Calculated properties

compound & space group & system & functional & remark & result \\
\hline
monoclinic HfO2 & P21/c & Ca–H complex (Ca_Hf–H_i), total magnetic moment 1 μB for q = -2 and 0 μB for q = -3, metastable configuration at q = -2 & HSE06 + one-dimensional multiphonon theory & one charge is never the lowest (negative U); the pair isn't bound at some charges; the host also self-traps holes; from an extrapolated curve; other routes probably dominate; depends on where the coupling is taken; such values missed their lab check badly, and real capture can be far faster & hole capture cross-section σ_p at 300 K via direct multiphonon emission, defect charge q = -3 before capture 9.5e-17 cm²; hole capture cross-section σ_p at 150 K via direct multiphonon emission, defect charge q = -3 before capture 4.3e-17 cm²; hole capture cross-section σ_p at 450 K via direct multiphonon emission, defect charge q = -3 before capture 3.1e-16 cm²; C_p (300 K, direct multiphonon capture, defect charge q = -3 before capture) 6.3e-10 cm³/s; apparent activation energy E_σ for hole capture at charge -3, from the cross-section near 300 K 0.06 eV \\
monoclinic Ga2O3 & - & K-on-Ga substitution, Ga site in a shell of 6 O, mean radius 2.00 Å, charge states -1 and -2 with net moments of 1 μB and 0 μB respectively & r²SCAN + one-dimensional multiphonon theory with HSE06 coupling & one charge is never the lowest (negative U); such values missed their lab check badly, and real capture can be far faster & direct NMP electron capture cross section, 300 K, charge state -1 7.7e-21 cm² \\
ordered Hf0.5Zr0.5O2 & Pc & Y–H complex (Y_Zr–H_i), spin state with total moment 0 μB for defect charge 0 and 1 μB for defect charge -1 & r²SCAN + one-dimensional multiphonon theory with HSE06 coupling & one charge is never the lowest (negative U); one charge would lose its carrier to a band; from an extrapolated curve; such values missed their lab check badly, and real capture can be far faster & direct NMP electron capture cross section, 300 K, charge state 0 1.7e-19 cm² \\
α-OSn & - & O vacancy, spin state with total moment 0 μB for defect charge +2 and 1 μB for defect charge +1 & HSE06 + one-dimensional multiphonon theory & one charge is never the lowest (negative U); the carrier changes its orbital on the way; such values missed their lab check badly, and real capture can be far faster & hole capture cross-section σ_p at 300 K via direct multiphonon emission, defect charge q = +1 before capture 2.5e-16 cm²; hole capture cross-section σ_p at 150 K via direct multiphonon emission, defect charge q = +1 before capture 3.1e-17 cm²; hole capture cross-section σ_p at 450 K via direct multiphonon emission, defect charge q = +1 before capture 6e-16 cm²; C_p (300 K, direct multiphonon capture, defect charge q = +1 before capture) 1.7e-09 cm³/s; apparent activation energy E_σ for hole capture at charge +1, from the cross-section near 300 K 0.06 eV \\
wurtzite AlN & - & P-on-Al substitution, total magnetic moment 1 μB for q = +1 and 0 μB for q = 0, metastable configuration at q = +1 & HISS + one-dimensional multiphonon theory with HSE06 coupling & one charge is never the lowest (negative U); depends on where the coupling is taken; such values missed their lab check badly, and real capture can be far faster & hole capture cross-section σ_p at 300 K via direct multiphonon emission, defect charge q = 0 before capture 3.2e-22 cm² \\
GaInO4Zn & P2/m & W–Zn complex (W_In–Zn_Ga), cations ordered, In site, first shell of 6 O with mean distance 2.19 Å, m_tot = 0 μB at q = +2 and 1 μB at q = +1 & HSE06 + one-dimensional multiphonon theory & such values missed their lab check badly, and real capture can be far faster & direct NMP electron capture cross section, 300 K, charge state +2 2.4e-14 cm²; direct NMP electron capture cross section, 150 K, charge state +2 8.4e-15 cm²; direct NMP electron capture cross section, 450 K, charge state +2 3.3e-14 cm²; electron trapping coefficient at 300 K via direct multiphonon emission, trap charge state +2 prior to capture 5.6e-07 cm³/s; activation energy of the electron capture cross-section near 300 K, charge state +2 0.03 eV \\
wurtzite ZnO & P63mc & vacancy of Zn next to interstitial H, net spin 1 μB at charge 0 and 0 μB at charge -1 & DD-r²SCAN + one-dimensional multiphonon theory with HSE06 coupling & the carrier changes its orbital on the way; such values missed their lab check badly, and real capture can be far faster & direct NMP electron capture cross section, 300 K, charge state 0 4.5e-20 cm² \\
4H-SiC & P63mc & Zn on Si's site, on the hexagonal site of Si, net spin 1 μB at charge -1 and 0 μB at charge -2 & HSE06 + one-dimensional multiphonon theory & from an extrapolated curve; other routes probably dominate; such values missed their lab check badly, and real capture can be far faster & hole capture cross-section σ_p at 300 K via direct multiphonon emission, defect charge q = -2 before capture 7e-17 cm²; hole capture cross-section σ_p at 150 K via direct multiphonon emission, defect charge q = -2 before capture 8.6e-17 cm²; hole capture cross-section σ_p at 450 K via direct multiphonon emission, defect charge q = -2 before capture 9.6e-17 cm²; C_p (300 K, direct multiphonon capture, defect charge q = -2 before capture) 6.4e-10 cm³/s; apparent activation energy E_σ for hole capture at charge -2, from the cross-section near 300 K 0.01 eV \\